First-principles data

Within ωB97M-V/SMD//B3LYP-D4, aqueous Ta-O scission with H<sub>2</sub>O<sub>2</sub> as the etching species (no O-O cleavage, TaO(OH)<sub>2</sub>-OTaO(OH)<sub>2</sub> cluster for Ta<sub>2</sub>O<sub>5</sub>) (pathway with the entering group first bound to the metal, at 1 M etchant with 3 more explicit waters) (remark: this method missed its lab check; includes the metal's uptake of water; the metal may hold too few waters; forms with a further bridge, which can be much lower, were left out) is found to have a TS1 electronic energy relative to the free reactants (Ta-O bond forms) of -135.6 kJ/mol, an electronic energy change from the separated reactants to the first intermediate (metal bearing a new group other than water, bond still intact) of -153.7 kJ/mol, a TS2 electronic energy (H transfer, vs. free reactants) of -147.4 kJ/mol, an electronic energy change from separated reactants to the second intermediate, in which the metal has gained a ligand other than water and the bond is still intact of -153.9 kJ/mol and a ΔE(TS3) vs. separated reactants (2 H transfers) of -126.1 kJ/mol.

An O atom (neighbours Ga at 1.90 Å (which has 4 O), Ga at 1.91 Å (4 O), Zn at 1.97 Å (4 O), Zn at 2.14 Å (5 O)) in non-crystalline Ga-Zn oxide of metal composition Ga:Zn = 2:1 (quenched structure 6, no defects) was studied in r²SCAN ΔSCF (remark: not checked against measurements; a learned potential made the glass), where its O 1s XPS binding energy shift vs. the mean over O atoms in the defect-free film equals 0.74 eV.

Within rev-vdW-DF2//r²SCAN+rVV10, Ru(EtCp)2 adsorbed on bare β-Ga2O3(010) (coverage 0.73 per nm², intact) (remark: not checked against measurements; the surface is metastable, as it has a lower form) is found to have an adsorbate binding energy E<sub>b</sub> (more negative = stronger binding) of -1.31 eV.

Within r²SCAN on r²SCAN+rVV10 geometries, a free-standing (-111) film of 6 cation layers cut from monoclinic (P21/c) ZrO2 (with 2 H2O taken up on each face, doped with 2 Gd for Zr and 1 O vacancy per 44 Å² cell, dopants in the second cation layer) (remark: the same calculation in r2SCAN+rVV10 missed its lab check) is found to have a ΔE<sub>seg</sub> with respect to the film centre (negative favours segregation) of -0.246 eV per Gd.

an extra Co atom in amorphous WO3 (Fermi level at mid-gap) was studied in DD-PBE0 on r²SCAN geometries (remark: not checked against measurements; a learned potential made the glass), where its thermodynamically stable charge state equals 2 e.

a nitrogen dangling bond with three Ga neighbours plus an added H atom, near the interface of Si<sub>3</sub>N<sub>4</sub> grown on the polar faces of GaN (depth 1.0 Å in the GaN, N-polar (000-1) face against Si<sub>3</sub>N<sub>4</sub>, interface 2) was studied in DFT-r2SCAN (remark: one site in one model; this method missed its lab check), where its bond length N-H (q = 0) equals 1.009 Å, its N-H stretch harmonic vibrational frequency in the 0 charge state equals 3552 cm⁻¹, its fundamental N-H stretch frequency (anharmonic), charge state 0 equals 3396 cm⁻¹, its harmonic N-D stretching-mode wavenumber in the 0 charge state equals 2595 cm⁻¹ and its anharmonic N-deuterium stretching vibrational frequency in the 0 charge state equals 2511 cm⁻¹.

An oxygen vacancy neighboring zirconium on the silicon site (V<sub>O</sub>–Zr<sub>Si</sub>) in α-quartz SiO<sub>2</sub> (net magnetization 0 μB (q = +2), 1 μB (q = +1), metastable geometry for q = +1) was studied in DFT-r2SCAN (remark: it has rearranged away from the named sites; one charge is never the lowest (negative U); an unsure charge correction; such energies were too low in their lab check), where its vertical emission energy for radiative electron capture at charge state +2 equals 1.10 eV, its vertical excitation energy from the defect level to the CBM, initial charge state +1 equals 4.19 eV, its vertical emission energy for radiative hole capture at charge state +1 equals 2.42 eV and its vertical photoionisation energy for hole release from charge state +2 equals 5.51 eV.

Niobium-vacancy-assisted migration of niobium-site magnesium in bcc Nb (path: the lowest for long-range travel) was studied in DFT-PBEsol, where its migration barrier equals 0.61 eV.

Nb substituting for one Si atom at a depth of 0.4 Å in Si-terminated NbSi<sub>2</sub>(10-12) was studied in rev-vdW-DF2, where its vertical position of Nb above the clean surface's outermost atoms equals -0.05 Å, its distance of Nb from the ideal lattice position equals 0.52 Å, its nearest-neighbor Nb–Si distance equals 2.58 Å, its distance of the niobium atom from the nearest neighboring niobium atom equals 2.68 Å, its AIM atomic charge q_Nb equals 0.44 e and its maximum host-atom displacement Δr<sub>max</sub> equals 0.89 Å.

Within r²SCAN+rVV10, the etch step *Ga + *NH2 + HF(g) + HF(g) → *Ga-F + HF(g) + NH3(g) (HF turning NH2 into NH3, with a second HF as the proton's relay) on (10-10) surface of GaN with one NH<sub>2</sub> bonded to each outermost gallium atom and one H to each outermost nitrogen atom (0.99 nm² surface cell) (remark: the saddle covers only a later part of the step; the saddle covers only part of the step) is found to have a transition-state shift in the cell's outward dipole moment, referenced to the surface before the step of -0.16 e Å.

Within HISS, indium substituting for hafnium near the interface of amorphous HfO<sub>2</sub> on amorphous InGaZnO<sub>4</sub> (layer: amorphous HfO<sub>2</sub>, distance from interface 1: 0.4 Å, bonded atoms: 6 O) (remark: one site in one model; a metastable level in HSE06; not converged with the cell's size; the same calculation in HSE06 missed its lab check) is found to have an E(0/-1) − E<sub>V</sub>, with E<sub>V</sub> of amorphous InGaZnO<sub>4</sub> of 1.47 eV.

an extra Sb atom in amorphous SiBCN with 8% H (charge 0, mean over cells' lowest sites) was studied in DFT-r2SCAN (remark: this method missed its lab check; the glass is a bond-switching model; the guest binds to a flaw of the glass in some cells; an electronic state is unsure), where its nearest-neighbour distance from Sb equals 2.11 Å.